[r2SCAN+rVV10] NaGaP (sodium gallium phosphide) [C2/m]: density = 3.25 g/cm³, energy above competing phases = -4 meV/atom, cohesive energy = 3.06 eV/atom
[r2SCAN meta-GGA] ordered AgCd₀.₇₅Zn₀.₂₅ [P4/mmm]: net moment = 0.0 μB/atom
[r2SCAN meta-GGA] Zr₃₀(CN₂)N₃₄ [Cm], no spin: density = 6.33 g/cm³, cohesive energy = 6.97 eV/atom, states at Fermi level = 0.238 per eV per atom
[r2SCAN meta-GGA] FeNi₈ intermetallic [I4/mmm], (411) surface plane: surface energy = 2.5 J/m2
[r2SCAN meta-GGA] SrAg₆Si₂ (strontium silver silicide) [P4/mmm]: net moment = 0.0 μB/atom
[r2SCAN meta-GGA] Mn₃Pd₅ intermetallic [Cmmm]: largest atomic moment = 4.17 μB, magnetisation = 0.42 T, size of the spin polarisation at Fermi level = 4 %, lead of parallel spins over the best other order = -82 meV per magnetic atom; vs expt.: ordered moment 3.4 μB (orthorhombic, powder, for Mn, other of two inequivalent Mn sites, neutron diffraction)
[r2SCAN+rVV10] ordered Bi₂Se₀.₅S₂.₅ [C2/m]: energy of formation = -0.3 eV/atom
[r2SCAN meta-GGA] Sb5Se5S2 [C2/m], (101) surface: work function = 4.7 eV
[r2SCAN meta-GGA] Na₃Sr₂TaO₆ (sodium strontium tantalum oxide) [C2/m]: net moment = 0.0 μB/atom
[r2SCAN meta-GGA] BaAgTe₂ (barium silver telluride) [P4/nmm], (102) surface plane: surface energy = 0.3 J/m2
[r2SCAN meta-GGA] Sc₃₀Ta₆(CN)N₃₅ [Cm], no spin: density = 6.03 g/cm³, cohesive energy = 6.76 eV/atom, states at Fermi level = 0.173 per eV per atom
[r2SCAN meta-GGA] MgTi₂Al₃ intermetallic [Cmmm]: volume = 17 Å³/atom
[r2SCAN meta-GGA] spinel HgAl₂S₄ (311), another cut: surface energy = 0.6 J/m2
[band alignment (HSE06, as a correction to r2SCAN+rVV10)] CuInTe₂ (copper indium telluride) [I-42d], (110) surface plane: margin for making hydrogen at pH 7 by HSE06 = -0.10 eV, margin for making oxygen at pH 7 by HSE06 = -0.11 eV, limiting margin for splitting neutral water by HSE06 at the most stable face = -0.11 eV
[r2SCAN meta-GGA] Mn₂OsGe₅ (manganese osmium germanide) [P-4n2]: bulk modulus = 98 GPa
[the study of a defect (r2SCAN, against HSE06's band edges, with one trapped carrier's self-interaction removed)] CuBC₄N₄ [P-43m], Si dopant on a N site: defect's formation energy in mid-gap, under the growth that favours it = 7.14 eV